Simulation summary

compound, case, functional, remark, result
N on O's site near the interface of amorphous SiO2 on amorphous InGaZnO4, 1.1 Å into the amorphous InGaZnO4 from interface 2, HISS, one site in one model; the defect moves or rebonds away from this site; an unsure charge correction; the same calculation in HSE06 missed its lab check, thermodynamic transition level ε(+4/-1) relative to the valence band maximum of amorphous InGaZnO4 2.30 eV
"N replacing O, plus added H, near the interface of an amorphous Al2O3 layer on amorphous InGaZnO4", 0.6 Å from interface 2 on the amorphous InGaZnO4 side, TASK, one site in one model; one charge is only metastable; the glass itself may hold the carrier; the passivant doesn't stay bonded at the defect; includes a wider rearrangement of the stack; an unsure charge correction; the same calculation in HSE06 missed its lab check, thermodynamic transition level ε(+3/+2) relative to the valence band maximum of amorphous InGaZnO4 -0.14 eV